Task: estimate the rev-vdW-DF2 result for the reaction RhCp(CO)2* + O* → Rh(CO)2* + cyclo[CH(O)CHCHCHCH]* on Rh(111) precovered with 5.1 O per nm² (slab cell with a surface area of 1.57 nm²) (remark: the barrier may be too low, as DFT didn't follow the whole path; DFT didn't follow the whole path).
Answer: Rh-C bond length in the transition state (breaking bond) 2.63 angstrom, C–O distance in the transition state, forming bond 1.44 angstrom, ν‡ (magnitude of the imaginary frequency, fixed slab) 68 1/cm, net Bader charge of the adsorbate at the transition state -0.32 e and ZPE correction to E$_a$,fwd -0.05 eV

Task: estimate the rev-vdW-DF2 result for the reaction RhCp(CO)* → Rh(CO)* + (Cp)* on Al/Rh-terminated RhAl(110).
Answer: Rh-C bond length in the transition state (breaking bond) 3.12 angstrom, ν‡ (magnitude of the imaginary frequency, fixed slab) 84 1/cm, net Bader charge of the adsorbate at the transition state -1.30 e and ZPE correction to E$_a$,fwd -0.08 eV

Q: What does rev-vdW-DF2 give for the reaction Rh(Cp)* → Rh* + (Cp)* on Si-terminated MnP-type RhSi(011) (axes b < a < c) (remark: DFT didn't follow the whole path)?
A: The Rh-C bond length in the transition state (breaking bond) is 2.13 angstrom, the ν‡ (magnitude of the imaginary frequency, fixed slab) is 32 1/cm, the net Bader charge of the adsorbate at the transition state is -0.78 e and the ZPE correction to E$_a$,fwd is -0.05 eV.